Calculated properties

CrN4Nb2W (Amm2)
functional: LAK
remark: doubtful: it includes the strain energy of another functional's geometry
energy relative to the ordered Fmm2 structure: -13.85 meV atom⁻¹

Mg2Na4S3Se (Pmm2)
functional: LAK
remark: doubtful: it includes the strain energy of another functional's geometry
energy relative to the ordered Fmm2 structure: 1.303 meV atom⁻¹

Na3PS2Se2 (Cc), ordered P1 structure
functional: HSEsol
remark: doubtful: it includes the strain energy of another functional's geometry
energy relative to the ordered Fmm2 structure: 2.394 meV atom⁻¹